{"formula": "Li2BaCaAs2", "sg": "P-3m1", "xc": "MACE-MPA-0 (machine-learned potential)", "lowest optical phonon at the zone centre (negative if imaginary) [cm⁻¹]": 72.88}
{"formula": "La2GeMoO8", "sg": "I-4", "case": "+1.6% equibiaxial strain in (001)", "xc": "r2SCAN", "lowest optical phonon at the zone centre (negative if imaginary) [cm⁻¹]": 87.85, "mean electronic relative permittivity": 4.274, "long-wavelength refractive index (mean over directions)": 2.067, "birefringence (extraordinary less ordinary index)": -0.051}
{"formula": "Zr2PtS6", "sg": "P-3m1", "case": "uniaxial strain ∥ [1-100]: +3%, transverse dimensions constant", "xc": "rVV10", "lowest optical phonon at the zone centre (negative if imaginary) [cm⁻¹]": 24.74}
{"formula": "CsNa2Bi", "sg": "Pmmn", "case": "-1.5% uniaxial strain along [010], other dimensions held", "xc": "HSE06", "lowest optical phonon at the zone centre (negative if imaginary) [cm⁻¹]": 37.66}
{"formula": "NbPt2S3Se3", "sg": "P3m1", "xc": "rVV10", "lowest optical phonon at the zone centre (negative if imaginary) [cm⁻¹]": 26.05}
{"formula": "ordered ZrS0.5Se0.5Te", "sg": "P3m1", "xc": "rVV10", "lowest optical phonon at the zone centre (negative if imaginary) [cm⁻¹]": 23.87}
{"formula": "Cs2NaIrCl6", "sg": "Fm-3m", "case": "+1.6% uniaxial strain along [110]", "xc": "r2SCAN", "lowest optical phonon at the zone centre (negative if imaginary) [cm⁻¹]": 48.66, "mean electronic relative permittivity": 3.059, "long-wavelength refractive index (mean over directions)": 1.749}
{"formula": "ordered PbSe0.25Te0.75", "sg": "P4/mmm", "xc": "HSE06", "lowest optical phonon at the zone centre (negative if imaginary) [cm⁻¹]": -52.91}
{"formula": "Ni4Zn3Al", "sg": "I4/mmm", "xc": "HSE06", "lowest optical phonon at the zone centre (negative if imaginary) [cm⁻¹]": 157.4}
{"formula": "V5Ru", "sg": "Cmmm", "case": "-0.75% equibiaxial strain in (100)", "xc": "HSE06", "lowest optical phonon at the zone centre (negative if imaginary) [cm⁻¹]": 198.8}
{"formula": "Sr2AsCl", "sg": "R-3m", "xc": "SevenNet-l3i5 (machine-learned potential)", "lowest optical phonon at the zone centre (negative if imaginary) [cm⁻¹]": 69.15}
{"formula": "Lu2BiSbO6", "sg": "R3", "case": "-0.5% equibiaxial strain in (0001)", "xc": "PBEsol", "lowest optical phonon at the zone centre (negative if imaginary) [cm⁻¹]": 76.47, "mean electronic relative permittivity": 5.166, "long-wavelength refractive index (mean over directions)": 2.273, "birefringence (extraordinary less ordinary index)": -0.050}